First-principles data

According to DFT-r2SCAN, RbCN [Pmmn] has an electronic permittivity by r2SCAN of 2.05.
At the DFT-r2SCAN level, TlSn<sub>2</sub>Se<sub>2</sub>Cl [Pmn2<sub>1</sub>] shows an electronic permittivity by r2SCAN of 13.19.
According to DFT-r2SCAN, SrAc<sub>2</sub>O<sub>4</sub> [I-42d] has an electronic permittivity by r2SCAN of 4.31.
At the DFT-r2SCAN level, Na<sub>2</sub>TaVO<sub>6</sub> [R3] shows an electronic permittivity by r2SCAN of 5.25.
At the DFT-r2SCAN level, K<sub>2</sub>TlCl<sub>3</sub> [P4/mmm] shows an electronic permittivity by r2SCAN of 3.23.
According to DFT-r2SCAN, YOI [P4/nmm] has an electronic permittivity by r2SCAN of 4.46.
At the DFT-r2SCAN level, RbGaSn<sub>2</sub>O<sub>6</sub> [C2/m] shows an electronic permittivity by r2SCAN of 3.40.
At the DFT-r2SCAN level, Y<sub>3</sub>Al<sub>4</sub>SbSe<sub>12</sub> [Pm] shows an electronic permittivity by r2SCAN of 6.28.
According to DFT-r2SCAN, NaTlB<sub>2</sub>S<sub>6</sub> [P1] has an electronic permittivity by r2SCAN of 5.27.
At the DFT-r2SCAN level, Ag2GaSe2I [Cc] shows an electronic permittivity by r2SCAN of 6.59.
According to DFT-r2SCAN, NaLiSiO3 [Cc] has an electronic permittivity by r2SCAN of 2.45.
At the DFT-r2SCAN level, Ca<sub>2</sub>GaTaO<sub>6</sub> [P2<sub>1</sub>/c] shows an electronic permittivity by r2SCAN of 4.19.
At the DFT-r2SCAN level, Na3PS4 [I-43m] shows an electronic permittivity by r2SCAN of 3.91.
At the DFT-r2SCAN level, KWO2N [P4mm] shows an electronic permittivity by r2SCAN of 4.37.
At the DFT-r2SCAN level, Bi<sub>2</sub>OS<sub>2</sub> [P4/nmm] shows an electronic permittivity by r2SCAN of 13.50.
At the DFT-r2SCAN level, Na<sub>5</sub>Co<sub>2</sub>Al<sub>3</sub>O<sub>10</sub> [C2/m] shows an electronic permittivity by r2SCAN of 3.64.